Computed values

formula; space group; system; method; remark; result; observed
NiAs-type MnSb; P6_3/mmc, #194; (10-10) surface, t_film = 10.6 Å; DFT-PBEsol; -; work function 4.60 eV; -
CsCl-type RbI; Pm-3m; Cs substituting for Rb, 1 in 16; DFT-PBE; -; "calculated widest gap near the Fermi level 3.602 eV; calculated gap between filled and empty levels 3.602 eV"; undoped RbI (rocksalt, Fm-3m): band gap = 6.0 eV (80 K, direct, Γ15(3/2)-Γ1 interband threshold, optical absorption)
In5GaPAs5; P3m1, #156; neutral arsenic vacancy defect (Vac_As) (site 5 of 5), 36-atom simulation cell, with respect to the elemental phases; PET-OMat-S (machine-learned potential); -; formation energy 2.04 eV; -
hexagonal TiB2; -; (11-20) surface, t_film = 10.6 Å; DFT-PBE; doubtful: it includes the strain energy of another functional's geometry; surface energy 4.06 J/m²; -
zinc-blende GaN; F-43m; (110) surface, 11.1 Å film; HSE06@PBE; -; ionization potential 6.63 eV; "GaN (P63mc): ionisation energy = 7.5 eV (p-type; sum of electron affinity and band gap)"
BaLaBi; Imm2, #44; -; PET-OMAD-S (machine-learned potential); -; formation energy -0.64 eV per atom; -
LaYO3; C2/m; -; DFT-PBEsol; -; "lattice constant a 13.41 Å; lattice constant b 3.758 Å; lattice constant c 6.600 Å"; -
MgCePd; P-62m, #189; strontium substitutional on cerium (Sr_Ce), 11.1% Sr doping; DFT-PBEsol; -; "lattice constant a 7.498 Å; lattice constant c 4.063 Å; mean distance from the doped site to its 11 nearest neighbours 3.275 Å; change in volume per atom 1.166 %"; -
CaPbB4C4; I422, #97; -; SevenNet-0 (machine-learned potential); -; volume 11.6 Å³ per atom; -
TaNb; -; (010) film, about 14 Å thick ({110} on the underlying cubic axes); SCAN; -; density of states within about 0.2 eV of the Fermi level 1.238 states/eV per atom; -
YSc3InN5; Imm2, #44; (010) surface, t_film = 9.2 Å; DFT-PBE; -; electron affinity 2.98 eV; -
TiMoPd2Si4; P4/mmm, #123; gold substitutional on palladium (Au_Pd) (next to 2 Pd, 8 Si and 4 Ti), 1 in every 8 substituted; DFT-PBE; -; density of states within about 0.4 eV of the Fermi level 0.479 states/eV per atom; -